Calculated properties

crystal  symmetry  functional  Weiss constant θ from linear-response J$_{ij}$ [K]
FePS4  P-42m  r2SCAN linear response  -371